DFT results

We ran LDA on Sn4PbTe5 (I4/mmm, tetragonal) (remark: doubtful: the gap is so narrow that the bands may be crossed or inverted) and found that its calculated smallest direct gap is 0.018 eV.
We ran PET-MAD-S 1.6 (machine-learned potential) on In2NAs (R3m) (+3% biaxial strain in the (11-20) plane, other dimensions held) and found that its energy relative to the unstrained cell is 21.87 meV/atom and its mean in-plane stress, positive in tension is 4.996 GPa.
We ran LDA on ZrPtGe (F-43m) and found that its mean electronic relative permittivity is 18.16, its long-wavelength refractive index (mean over directions) is 4.262 and its birefringence (extraordinary less ordinary index) is 0.000.
When Ta2Nb2WC5 (R-3m) is calculated with PBE, the density of states within about 0.2 eV of the Fermi level is 0.371 states/eV per atom.